DFT results

According to HSEsol, triclinic Mg₃HgS₂Te₂ (P1, #1) has a computed band gap of 1.5 eV.

At the PBEsol level, SnSiO4 (Cmmm) shows a computed band gap of 1.8 eV.

According to PBE+D3(BJ), HfSn3S8 (C2/m) has a computed band gap of 0.5 eV.

According to r²SCAN, the (11-20) surface of Be2YN2Br (P-6m2) (6.3 Å film) (remark: doubtful: the cells may differ in a second way, such as a distortion that only some of them made, so their differences needn't come from the stated change) has a computed band gap of 1.4 eV.

According to PW91, PdSi (P4/nmm) has a computed band gap of 0.0 eV. Experiment gives PdSi (B31, Pnma) a band gap of 0 eV (a metal, no gap).

According to WC, the (110) surface of L10 NiFe (P4/mmm) (3.5 Å film) has a computed band gap of 0.0 eV.

According to LDA, the (100) face of tetragonal MgNa₄Te₂Cl₂ (I4/mmm, #139) (8.8 Å slab) has a computed band gap of 1.1 eV.

According to LDA, the (110) face of tetragonal InScYN₃ (I4mm, #107) (4.7 Å slab) has a computed band gap of 0.6 eV.

At the PBE level, diamond cubic Si (Fd-3m) shows a computed band gap of 0.6 eV. Experiment gives Si (Fd-3m) a band gap of 1.11 eV (300 K).

At the PBEsol0 level, diamond-cubic Ge (Fd-3m) shows a computed band gap of 1.2 eV.

At the r²SCAN level, monoclinic Ga₂InPSb₂ (Cm, #8) shows a computed band gap of 0.6 eV.

According to PBE+D3(BJ), the (112̄0) face of rhombohedral GaAlAsBi (R3m, #160) (4.3 Å slab) has a computed band gap of 1.3 eV.

According to optB88-vdW, a (001) film of NiSi (about 11 Å thick) has a computed band gap of 0.0 eV.

At the PBEsol level, triclinic SnTiSe₄O₁₂ (P1̄, #2) shows a computed band gap of 2.7 eV.

At the PBEsol level, the (001) face of tetragonal HfGeO₄ (hafnium germanate) (I4₁/a, #88) (5.3 Å slab) shows a computed band gap of 3.2 eV.

At the PBE0@PBE level, cubic Ga₄CdZnO₈ (F4̄3m, #216) shows a computed band gap of 4.3 eV.

According to HSE06@PBE, the (11-20) surface of NaKCl2 (R-3m) (10.6 Å film) has a computed band gap of 5.6 eV.

According to LDA, the (110) face of zinc-blende SiGe (5.9 Å film with H-terminated surfaces) has a computed band gap of 1.4 eV. Experiment gives Si0.5Ge0.5 (alloy, amorphous) an optical gap of 1.43 eV (film, hydrogenated a-Si,Ge:H, about 50 at.% Ge, magnetron sputtered, Tauc plot).

According to HSE06, cubic ZnCd₃Te₄ (P4̄3m, #215) has a computed band gap of 1.5 eV.

At the PBE0@PBE level, the (010) face of monoclinic LaTaO₄ (lanthanum tantalate) (C2/c, #15) (17.1 Å slab) shows a computed band gap of 6.5 eV.

According to rVV10, Sn3SiO8 (P2/m) has a computed band gap of 1.1 eV.

According to LDA, the (112̄0) face of trigonal GeSi₂C₂Sn (P3m1, #156) (5.2 Å slab) (remark: doubtful: the gap is so narrow that the bands may be crossed or inverted) has a computed band gap of 0.0 eV.

At the r2SCAN+rVV10 level, a sheet of GeSb2Se4 (R3m) (2 layers) shows a computed band gap of 0.0 eV.

At the LDA level, CdI2-type hafnium diselenide (remark: doubtful: the gap is so narrow that the bands may be crossed or inverted) shows a computed band gap of 0.0 eV. In experiments on it, the band gap is 1.1 eV.

At the HSE06@PBE level, monoclinic Al₂Ga₂P₃As (Pm, #6) shows a computed band gap of 2.0 eV.

According to HSE06, monoclinic SnHfTe₄ (P2/m, #10) has a computed band gap of 0.0 eV.

According to HSE06@PBE, the (112̄0) face of trigonal PtNa₂C₂ (P3̄m1, #164) (4.5 Å slab) has a computed band gap of 1.5 eV.

At the WC level, the (111) face of bcc gold (3.7 Å slab) shows a computed band gap of 0.0 eV. In experiments on bulk Au (phase not stated), the band gap is 0 eV (a metal, no gap).

At the r²SCAN level, PdAuSn8 (C222) shows a computed band gap of 0.0 eV.

At the HSE06+D3(BJ) level, the (101̄0) face of wurtzite boron phosphide (8.3 Å slab) shows a computed band gap of 1.4 eV. In experiments on bulk BP (sphalerite), the band gap is 2.1 eV (298 K, approximate).

At the r²SCAN level, Cd3S2Se (Cm) shows a computed band gap of 1.3 eV.

At the PBEsol level, a slab model of the (111) surface of Cd₃Ca (t ≈ 13 Å, outermost Ca atoms replaced with Bi) shows a computed band gap of 0.0 eV.